[r²SCAN] Rh at the Σ13 (431)[-111] symmetric tilt grain boundary in bcc Mo, substituting for Mo 2.9 Å from the boundary plane, one solute atom per 1.01 nm² (remark: this method missed its lab check): impurity segregation energy with respect to the substitutional position in bulk Mo (negative = attractive) = -0.24 eV